## Ag2Li3F4 (P3m1), (10-10) facet
r2SCAN results
surface energy: 0.53 J m⁻²

## Be4Cu3Ni (Im-3m), (310) facet, no spin
r2SCAN results
surface energy: 2.28 J m⁻²

## Co4Mn4GeSi3 (Pm), (10-1) facet
r2SCAN results
surface energy: 1.72 J m⁻²

## Cd2Mg6SeS7 (P3m1), (11-21) facet
r2SCAN results
surface energy: 0.63 J m⁻²

## Ir2Ba3O9 (R3m), (01-12) facet
r2SCAN results
remark: may be polar
surface energy: 0.67 J m⁻²

## GaInAg2Te4 (I-4), (102) facet
r2SCAN results
surface energy: 0.32 J m⁻²

## Mo3AlO8 (P-1), (001) facet
r2SCAN results
surface energy: 1.21 J m⁻²

## MnLiNa2F5 (Ima2), (010) facet
r2SCAN+U results
surface energy: 0.55 J m⁻²

## InLi3P2 (Cmce), (110) facet
r2SCAN results
surface energy: 0.69 J m⁻²

## Ca2Cu9Au (P-6m2), (11-20) surface
r2SCAN results
surface energy: 1.28 J m⁻²

## Mg2TeS (Pna21), (210) facet
r2SCAN+rVV10 results
surface energy: 0.54 J m⁻²

## CuHfSi (Pnma), (112) facet
PBEsol results
surface energy: 2.12 J m⁻²